ZrN (space group P6_3/mmc), substitutional O impurity at the N site (O_N), 1 out of 18 by SevenNet-l3i5 (machine-learned potential) → substitutional energy -1.8 eV
W4MoN5 (space group P-6m2), C substituting for N (site 1 of 3), 1 in 20 by optB88-vdW (remark: doubtful: it includes the strain energy of another functional's geometry) → substitutional energy 0.1 eV
demicheleite-(I) (BiSI) (space group Pnma), substitutional Se impurity at the S site (Se_S), 1 out of 8 by PBE+D3(BJ) → substitutional energy 0.2 eV
ordered Si0.875Ge0.125 (space group Cm), substitutional In impurity at the Ge site (In_Ge), 1 out of 4 by WC (remark: doubtful: it includes the strain energy of another functional's geometry) → substitutional energy 1.2 eV
Pd2LaSb2 (space group P4/nmm), substitutional K impurity at the La site (K_La), 1 out of 6 by r²SCAN (remark: doubtful: it includes the strain energy of another functional's geometry) → substitutional energy 2.3 eV
InAs (space group P3m1), substitutional Te impurity at the As site (Te_As), 1 out of 18 by PET-OMat-S+D3(BJ) (machine-learned potential) → substitutional energy -0.1 eV
HfTa3C4 (space group Pm-3m), N substituting for C (next to 6 Ta), 1 in 16 by GGA-PBE (remark: doubtful) → substitutional energy -0.9 eV
AlB2-type NbB2 (space group P6/mmm), Ti substituting for Nb, 1 in 8 by AM05 → substitutional energy -1.1 eV